Calculated properties

transition-state theory on rev-vdW-DF2//r²SCAN+rVV10 gives the reaction Ni(CO)4 → Ni(CO)3* + CO (neutral ligand's displacement) on α-cristobalite SiO₂(101) with 4.9 single Si-OH groups per nm² (1.63 nm² cell) (remark: not checked against measurements) a log10 of the rate of crossing the barrier in s⁻¹ (from the gas at 1 Torr, per free site, 100 °C) of -8.9, a log10 of the rate of crossing the barrier in s⁻¹ (from the gas at 1 Torr, per free site, 200 °C) of -6.4, a log10 of the rate of crossing the barrier in s⁻¹ (from the gas at 1 Torr, per free site, 300 °C) of -4.8, a log10 of the rate of crossing the barrier in s⁻¹ (from the gas at 1 Torr, per free site, 400 °C) of -3.6, a log10 of the rate constant of crossing the barrier in s⁻¹ (from the adsorbed state, 100 °C) of -1.7 and a log10 of the rate constant of crossing the barrier in s⁻¹ (from the adsorbed state, 200 °C) of 1.6.
transition-state theory on HSE06-D3(BJ)//r²SCAN+rVV10 with a ωB97M-V cluster correction gives the etch step (*Ge)GeF3 + HCl(g) → *GeH + GeClF3(g) (HCl breaking the last Ge-Ge back bond; once the site has reacted with 2 HF) on H/Ge(111) at a coverage of one H on every top-layer Ge atom (1.25 nm² cell) (remark: r2SCAN+rVV10 missed its lab check on barriers; its electronic state is in doubt) a log10 of the rate of crossing the barrier in s⁻¹ (from the gas at 1 Torr, per free site, 25 °C) of -37.8, a log10 of the rate of crossing the barrier in s⁻¹ (from the gas at 1 Torr, per free site, 250 °C) of -20.2, a log10 of the rate of crossing the barrier in s⁻¹ (from the gas at 1 Torr, per free site, 600 °C) of -10.7, a log10 of the rate constant of crossing the barrier in s⁻¹ (from the adsorbed state, 25 °C) of -33.2, a log10 of the rate constant of crossing the barrier in s⁻¹ (from the adsorbed state, 250 °C) of -13.6 and a log10 of the rate constant of crossing the barrier in s⁻¹ (from the adsorbed state, 600 °C) of -3.2.